Computed values

## reaction MoCl5(g) + 11/2 SiHCl3(g) + H2(g) → MoSi2(s) + 7/2 SiCl4(g) + 15/2 HCl(g)
optB88-vdW//rev-vdW-DF2 results
remark: this method missed its lab check, putting depositions too far uphill
electronic energy change of the reaction, ΔE: 1.98 eV
ΔrG at 200 °C, pi = 1 bar for every gas: 0.13 eV
ΔrG at 300 °C, pi = 1 bar for every gas: -0.23 eV
ΔrG at 400 °C, pi = 1 bar for every gas: -0.60 eV

## wurtzite AlN [P63mc, hexagonal], pair made of substitutional carbon on the nitrogen site and substitutional silicon on the aluminum site, charge +1, spin 1/2, about Cs symmetry, nucleus: Al with 3 N at 1.87 to 1.91 Å and 1 C at 1.99 Å, 1.99 Å from the atom with the most spin, mean of 2 alike
r2SCAN on HSE06 geometries results
remark: the isotropic part lacks core polarization
²⁷Al isotropic hyperfine coupling constant: -18.3 MHz
axial part b of the aluminum-27 hyperfine interaction (A∥ = A_iso + 2b): 3.14 MHz

## h-BN, hydrogen interstitial, total magnetization (μB): 1 for q = 0, 0 for q = -1
r2SCAN results
remark: one charge is never the lowest (negative U); such barriers missed their lab check, and real ones can be far lower
electron capture barrier Eb (classical, CCD, initial charge state q = 0): 0.66 eV
electron capture barrier from Marcus theory (initial charge state 0): 1.06 eV
classical hole capture barrier at charge -1 from the configuration coordinate diagram: 1.38 eV
Marcus barrier for hole capture in charge state -1: 0.40 eV

## hexagonal AlN (layered, basal planes fixed flat) with 6.25% Mg cation-site occupancy and a compensating N-site vacancy fraction of 2.08%, fully relaxed Al45Mg3N47 supercell, one special quasi-random structure
PBEsol results
remark: not checked against measurements
energy relative to the wurtzite phase: 126.6 meV per formula unit

## N diffusion along the coincidence interface of Ir(111) with two sheets of graphene, coincidence lattice of 13:16 surface meshes, azimuthal rotation 13.9°, graphene strained by -0.5% and -0.5%
RPBE+D4 results
remark: the same calculation in r2SCAN missed its lab check; an idealized interface
energy of N in the substitutional position above its ground-state configuration there: 1.78 eV
relative energy of interstitial N, referenced to the most stable N state there: 0.00 eV

## amorphous In-Ga-Zn-O (In:Ga:Zn = 3:1:1), O atom (neighbours Zn at 1.84 Å (which has 4 O), In at 2.01 Å (5 O), In at 2.06 Å (5 O); 2.86 Å from the defect) at an O vacancy holding one H (charge +1; as H on metal; the missing O was bonded to 2 In, 1 Ga and 1 Zn; nearest metals Ga at 1.8 Å, Zn at 2.3 Å, In at 2.6 Å, In at 2.9 Å and In at 3.1 Å)
r2SCAN ΔSCF results
remark: not checked against measurements; a learned potential made the glass; without the cell's charged background, about 0.2 eV higher per unit of positive charge
O 1s binding energy relative to the average for oxygen in the defect-free film: -0.10 eV

## C dangling bond (backed by three Si, a C adatom over a second-layer C) with P in place of the C near the interface of SiO2 on the polar faces of 4H-SiC, depth 0.4 Å in a-SiO2 from interface 1, on Si-face 4H-SiC (0001)
HSE06 results
remark: one site in one model; this method missed its lab check
isotropic P-31 hyperfine coupling of the atom with the largest spin density, charge state +1: 138.4 MHz

## reaction Al(CH3)3* → Al(CH3)2* + CH3* on Al/Rh-terminated RhAl(110) precovered with 3.0 PF3 per nm², A = 1.01 nm²
rev-vdW-DF2 results
remark: this method missed its lab check on clean surfaces' barriers
activation energy of the reverse reaction from the separately adsorbed products: 0.48 eV
apparent activation barrier, referenced to the gas-phase reactant: -1.18 eV

## HfZrO4 (hafnium zirconium oxide) [Pc, monoclinic], pair made of substitutional silicon on the hafnium site and substitutional tantalum on the hafnium site, polar orthorhombic phase, Hf and Zr in alternate (001) planes, charge +1, C1 symmetry, local vibrational mode: the 2nd highest of 3, mostly of atoms other than the defect's Si
r2SCAN results
fraction of the mode's kinetic energy on one O atom 1.67 Å from the defect Si atom: 0.62
fraction of the mode's kinetic energy on one O atom 1.69 Å from the defect Si atom: 0.13
fraction of the mode's kinetic energy on one O atom 1.64 Å from the defect Si atom: 0.11
fractional contribution of the defect's silicon atom to the kinetic energy of the mode: 0.09

## tetragonal IrO2 (iridium oxide) [P42/mnm, tetragonal], vanadium diffusion via vacancies, Ir-site substitutional–vacancy pair, vacancy also on the Ir site
r2SCAN results
remark: this method missed its lab check
activation energy of diffusion at a fixed vacancy concentration: 4.33 eV

## ZrCp(NMe2)3 adsorbed on fluorinated rutile SnO2(110), with 4.7 terminal F and 4.7 bridging F per nm², molecular adsorbate, areal density 0.78 nm⁻²
r2SCAN+rVV10 results
remark: the gap nearly closes, so it's sensitive to the cell and method; a lower structure may have been missed; at best metastable, as a reacted form is lower in r2SCAN+rVV10
total Bader charge summed over the adsorbate atoms, net of nuclear charge: 1.31 e
VL shift upon adsorption: -3.75 eV
absolute Hirshfeld spin moment of the adsorbate: 1.39 μB

## gaseous SeMe(NHtBu), name: (tert-butylamido)(methyl)selenium
B2GP-PLYP-D3(BJ)//ωB97X-D3(BJ) results
remark: not checked against measurements
vertical IP: 8.16 eV

## gallium zinc oxide (amorphous, 2 Ga per 1 Zn), O atom (bonded to 1 Ga and 2 Zn; 2.41 Å from the defect) at an O vacancy (charge 0; the missing O was bonded to 2 Ga and 2 Zn; nearest metals Ga at 1.6 Å, Ga at 1.8 Å, Zn at 2.5 Å, Zn at 2.6 Å and Zn at 2.8 Å)
r2SCAN results
remark: not checked against measurements; a learned potential made the glass; with the core hole its sign may differ
initial-state O 1s core-level shift (CLS) from the mean O binding energy in the defect-free film: 0.02 eV
initial-state chemical shift of the O 1s XPS binding energy from the same atom's defect-free value: 0.46 eV

## hexagonal La2O3, pair made of substitutional hafnium on the lanthanum site and a lanthanum-site vacancy, charge +1, spin 1/2, about C1 symmetry, nucleus: La with 7 O at 2.26 to 2.81 Å, 3.35 Å from the atom with the most spin
HSE06 results
remark: a lower, rearranged state exists; the isotropic part lacks core polarization
A_iso(¹³⁹La): 12.5 MHz
anisotropic ¹³⁹La hyperfine coupling constant b (A∥ = a + 2b): 9.85 MHz

## bare Si0.5Ge0.5(100) in the p(2×2) buckled-dimer reconstruction, Si atom (in H6NSi2; bonded to 3 H and N; one of 2 alike) of reacted trisilylamine (split into SiH3 (on Ge) and H6NSi2 (on Si)), θ = 0.82 nm⁻²
r2SCAN ΔSCF on r2SCAN+rVV10 geometries results
remark: its lab check passed, but had no case like this; one random arrangement of the alloy; other products may be lower
Si 2p3/2 core ionization energy (relative to the vacuum level of the surface with no adsorbate, calibrated using one experimental peak): 105.69 eV
Si 2p3/2 binding energy shift relative to the substrate peak: 1.48 eV
Si 2p3/2 CLS in the initial-state approximation, relative to the substrate peak: -0.17 eV
Si 2p3/2 XPS shift due to final-state effects, measured from the substrate's own peak: 1.65 eV

## gallium zinc oxide (amorphous, 1 Ga per 1 Zn), O atom (bonded to 3 Ga and 1 Zn; 3.32 Å from the defect) at an O vacancy (charge +2; the missing O was bonded to 2 Ga and 1 Zn; nearest metals Zn at 1.8 Å, Ga at 2.0 Å, Ga at 2.4 Å, Ga at 3.0 Å and Zn at 3.2 Å)
LAK on r2SCAN geometries results
remark: such values missed their lab check; a learned potential made the glass
¹⁷O QCC (C_Q): 2.68 MHz

## N-vacancy defect near the interface between Si3N4 and GaN(1-100), 0.5 Å into the GaN from interface 2, at a site bonded to 3 Ga + 1 Si, Fermi level at the VBM of GaN, against N2 molecules
r2SCAN results
remark: one site in one model; includes a wider rearrangement of the stack; not converged with the cell's size; not checked against measurements
formation energy of the +3 charge state: 1.07 eV
formation energy of the +2 charge state: 2.23 eV

## bare Ir(111), band of the antisymmetric C-H stretch of CH3 bonded to Al and Ir (the higher in wavenumber of 2 such; one mode per cell) at the reacting site before the step Cl* + AlMe2* → AlMe2Cl (earlier: AlMe2Cl monomer dissociates at its bond to Cl), 1.0 nm² cell
r2SCAN+rVV10 results
remark: not checked against measurements
out-of-plane IR intensity per cell: 0.0 km/mol

## W(110)/w-Al0.67Sc0.33N(0001)/W(110) capacitor in short circuit, 8 cation planes thick, ordered alloy with zigzag chains of the rarer cation, bcc W strained to fit the film, abrupt single-domain model, with 1/3 N added for each outermost cation at its top interface
PBEsol with a finer k-mesh on r2SCAN+rVV10 geometries results
remark: not checked against measurements
excess energy of the P↑ state over the P↓ state: -0.73 J m-2

## gas-phase dissociative ionization e⁻ + Zr(SiMe3)(OMe)3 → Zr(SiMe3)(OMe)2⁺ (rearranged) + OCH3 + 2 e⁻
ωB97M-V//ωB97X-D3(BJ) results
remark: not checked against measurements
thermochemical threshold at 0 K: 10.47 eV

## TiAl3 [I4/mmm], Br trapped at a vacancy of Ti, Br next to 3 Ti and 9 Al, one Al atom moved from its own site to a site of Ti
PBEsol on rescaled r2SCAN geometries results
remark: not checked against measurements
ZPE-uncorrected E_bind(Br_i–vacancy) with attraction taken as positive: 3.71 eV
zero-point-corrected vacancy binding energy E_bind of interstitial Br (ZPE from r2SCAN, positive when binding is favorable): 3.71 eV

## hexagonal TaSi2 (tantalum silicide) [P6222, hexagonal], Pd(i) migration
optB86b-vdW on r2SCAN geometries results
remark: not checked against measurements
migration energy along [100]: 1.41 eV
migration barrier in all three dimensions: 1.68 eV
solution energy at the highest saddle point, relative to bulk Pd: 4.32 eV

## m-HfO2, pair made of substitutional niobium on the hafnium site and substitutional silicon on the hafnium site, net spin moment: 1 μB for charge 0, 2 μB for charge -1, metastable defect configuration for charge 0
DD-r2SCAN results
remark: such values missed their lab check
vertical luminescence energy for conduction-band electron capture, initial defect charge 0: 0.96 eV
vertical photoionization energy for electron emission from charge state -1: 2.84 eV

## hydroxyl-free, siloxane-reconstructed α-quartz SiO2(0001) surface, surface Si atom (bonded to 4 O, and to O of the adsorbate; 0.3 Å below the adsorbate-free surface's top heavy atom) beside intact adsorbed AlMe2(OiPr), θ = 0.70 nm⁻²
r2SCAN+rVV10 results
smallest bonded Si–O distance: 1.63 Å
maximum Si–O bond length: 1.72 Å
d(Si–O_ads): 1.87 Å